First-principles data

[HSE06 on r²SCAN geometries] a-InGaZnO (In:Ga:Zn = 2:1:1), O atom (bonded to 3 In and 1 Ga at 1.87 to 2.36 Å), quenched structure 7, no defects (remark: such values missed their lab check; a learned potential made the glass): ¹⁷O QCC (C_Q) = 3.88 MHz
[r2SCAN meta-GGA] a-InGaZnO₄ cooled at a rate of 3 × 10¹² K/s, O atom (bonded to 2 In and 1 Ga; 3.68 Å from the defect) at an O vacancy holding one H (charge -1; as H on metal; the missing O was bonded to 1 Ga and 3 Zn; nearest metals Zn at 2.0 Å, Ga at 2.0 Å, In at 2.1 Å, Zn at 2.8 Å and Ga at 2.9 Å) (remark: such values missed their lab check; a learned potential made the glass; metals trap two of the electrons, and in HSE06 such forms are almost never as stable as charge +1): ¹⁷O QCC (C_Q) = 2.40 MHz, quadrupolar asymmetry parameter η_Q = 0.18
[LAK on r²SCAN geometries] a-InGaZnO (In:Ga:Zn = 2:1:2), O atom (bonded to 3 In at 2.09 to 2.12 Å), quenched structure 2, no defects (remark: such values missed their lab check; a learned potential made the glass): ¹⁷O QCC (C_Q) = 3.82 MHz
[HSE06 on r²SCAN geometries] a-InGaZnO (In:Ga:Zn = 3:1:1), O atom (bonded to 1 In and 2 Ga; to 2 In and 2 Ga without the defect; 2.66 Å from the defect) at an O vacancy (charge 0; the missing O was bonded to 3 In and 1 Ga; nearest metals In at 2.1 Å, In at 2.1 Å, Ga at 2.2 Å, In at 2.4 Å and In at 2.6 Å) (remark: such values missed their lab check; a learned potential made the glass; it may ionize in a larger cell): ¹⁷O QCC (C_Q) = 4.64 MHz
[HSE06 on r²SCAN geometries] a-InGaZnO (In:Ga:Zn = 10:1:1), O atom (bonded to 2 In and 1 Ga; 3.19 Å from the defect) at an O vacancy (charge 0; the missing O was bonded to 3 In; nearest metals In at 1.4 Å, In at 2.1 Å, In at 2.2 Å, In at 3.2 Å and In at 3.6 Å) (remark: such values missed their lab check; a learned potential made the glass): ¹⁷O QCC (C_Q) = 4.88 MHz
[r2SCAN meta-GGA] amorphous In2O3, O atom (bonded to 3 In; 3.77 Å from the defect) at interstitial H (charge -1; as H on metal; nearest metals In at 1.8 Å, In at 2.3 Å, In at 2.5 Å, In at 2.5 Å and In at 3.2 Å) (remark: such values missed their lab check; a learned potential made the glass; usually not the lowest form at this charge): ¹⁷O QCC (C_Q) = 5.36 MHz, quadrupolar asymmetry parameter η_Q = 0.21
[r2SCAN meta-GGA] amorphous In-Ga-O with In:Ga = 2:1, O atom (bonded to 2 In and 1 Ga; 1.87 Å from the defect) at interstitial H (charge +1; as a hydroxyl; nearest metals In at 2.5 Å, In at 2.6 Å, Ga at 2.6 Å, In at 2.6 Å and In at 2.7 Å) (remark: such values missed their lab check; a learned potential made the glass): ¹⁷O QCC (C_Q) = -3.80 MHz, quadrupolar asymmetry parameter η_Q = 0.78
[r2SCAN meta-GGA] amorphous Ga-Zn oxide (Ga:Zn = 1:5), O atom (bonded to 1 Ga and 2 Zn; 2.94 Å from the defect) at an O vacancy holding one H (charge -1; as H on metal; the missing O was bonded to 4 Zn; nearest metals Zn at 1.8 Å, Zn at 1.8 Å, Zn at 2.2 Å, Zn at 2.7 Å and Zn at 3.3 Å) (remark: such values missed their lab check; a learned potential made the glass; metals trap two of the electrons, and in HSE06 such forms are almost never as stable as charge +1): ¹⁷O QCC (C_Q) = 4.98 MHz, quadrupolar asymmetry parameter η_Q = 0.75
[LAK on r²SCAN geometries] amorphous In-Ga-Zn oxide (In:Ga:Zn = 1:1:2), O atom (bonded to 2 In and 2 Zn; 2.63 Å from the defect) at an O vacancy (charge +2; the missing O was bonded to 3 In and 1 Zn; nearest metals In at 2.1 Å, In at 2.2 Å, Zn at 2.4 Å, In at 2.8 Å and Zn at 3.5 Å) (remark: such values missed their lab check; a learned potential made the glass; includes a lasting rearrangement of the glass): ¹⁷O QCC (C_Q) = -3.08 MHz
[LAK on r²SCAN geometries] a-InGaZnO (In:Ga:Zn = 1:2:1), O atom (bonded to 2 In and 1 Ga; 3.57 Å from the defect) at an O vacancy (charge 0; the missing O was bonded to 3 In; nearest metals In at 1.8 Å, In at 2.0 Å, In at 2.6 Å, Ga at 3.4 Å and Ga at 4.0 Å) (remark: such values missed their lab check; a learned potential made the glass; includes a lasting rearrangement of the glass): ¹⁷O QCC (C_Q) = 4.47 MHz
[r2SCAN meta-GGA] amorphous In-Ga-O with In:Ga = 1:1, O atom (bonded to 1 In and 2 Ga; 3.51 Å from the defect) at an O vacancy (charge 0; the missing O was bonded to 2 In and 1 Ga; nearest metals Ga at 1.7 Å, In at 1.9 Å, In at 2.0 Å, Ga at 3.7 Å and In at 3.7 Å) (remark: such values missed their lab check; a learned potential made the glass; the structure isn't a minimum in HSE06): ¹⁷O QCC (C_Q) = 5.31 MHz, quadrupolar asymmetry parameter η_Q = 0.33
[HSE06 on r²SCAN geometries] amorphous In-Zn oxide (In:Zn = 2:1), O atom (bonded to 2 In and 2 Zn; 3.47 Å from the defect) at interstitial H (charge -1; as a hydroxyl; nearest metals Zn at 2.6 Å, In at 2.7 Å, In at 2.8 Å, Zn at 2.9 Å and In at 3.1 Å) (remark: such values missed their lab check; a learned potential made the glass; it may ionize in a larger cell; metals trap two of the electrons, and in HSE06 such forms are almost never as stable as charge +1): ¹⁷O QCC (C_Q) = 3.28 MHz
[r2SCAN meta-GGA] a-InGaZnO (In:Ga:Zn = 5:1:6), O atom (bonded to 2 In and 2 Zn; to 2 In and 1 Zn without the defect; 3.82 Å from the defect) at an O vacancy holding one H (charge -1; as H on metal; the missing O was bonded to 2 In and 2 Zn; nearest metals In at 1.6 Å, In at 1.9 Å, In at 2.5 Å, Zn at 2.5 Å and Zn at 2.8 Å) (remark: such values missed their lab check; a learned potential made the glass; it may ionize in a larger cell; metals trap two of the electrons, and in HSE06 such forms are almost never as stable as charge +1; includes a lasting rearrangement of the glass): ¹⁷O QCC (C_Q) = 2.18 MHz, quadrupolar asymmetry parameter η_Q = 0.57
[HSE06 on r²SCAN geometries] amorphous In-Zn-O with In:Zn = 1:2, O atom (bonded to 1 In and 3 Zn; 3.28 Å from the defect) at an O vacancy (charge +2; the missing O was bonded to 2 In and 2 Zn; nearest metals In at 2.2 Å, Zn at 2.3 Å, Zn at 2.4 Å, In at 2.6 Å and Zn at 3.4 Å) (remark: such values missed their lab check; a learned potential made the glass; includes a lasting rearrangement of the glass): ¹⁷O QCC (C_Q) = -2.32 MHz
[r2SCAN meta-GGA] amorphous In-Ga-O with In:Ga = 3:1, O atom (bonded to 4 In; 2.78 Å from the defect) at an O vacancy (charge +2; the missing O was bonded to 2 In and 1 Ga; nearest metals In at 2.4 Å, In at 2.5 Å, Ga at 3.0 Å, In at 3.2 Å and Ga at 3.4 Å) (remark: such values missed their lab check; a learned potential made the glass): ¹⁷O QCC (C_Q) = -3.05 MHz, quadrupolar asymmetry parameter η_Q = 0.52
[HSE06 on r²SCAN geometries] glassy Ga₂O₃, O atom (bonded to 3 Ga; 2.81 Å from the defect) at interstitial H (charge -1; as H on metal; nearest metals Ga at 1.5 Å, Ga at 2.9 Å, Ga at 2.9 Å, Ga at 3.0 Å and Ga at 3.0 Å) (remark: such values missed their lab check; a learned potential made the glass; usually not the lowest form at this charge; includes a lasting rearrangement of the glass): ¹⁷O QCC (C_Q) = 6.21 MHz